Computed values

| Compound | System | Method | Remark | Result |
|---|---|---|---|---|
| V_O in a monoclinic-HfO2(010) stack between TiN(001) electrodes | 7.2 Å from the electrode's outer plane at interface 2, in the monoclinic HfO2, at a site bonded to 3 Hf, 9.4×10¹³ per cm² | LAK | one site in one model | charge state at the electrode's Fermi level 0.00 e; number of Bader electrons that the electrode gains from the defect 0.00 |
| V_O in TiN(001)/m-ZrO2(010)/TiN(001) with 5.5×10¹⁴ cm⁻² extra O | 9.7 Å from the electrode's outer plane at interface 2, in the monoclinic ZrO2, at a site bonded to 4 Zr, 9.2×10¹³ per cm² | HSE | one site in one model; another charge is nearly as low | charge state at the electrode's Fermi level 1 e; number of Bader electrons that the electrode gains from the defect 0.38; shortest distance across the vacancy, Zr-Zr 3.57 Å |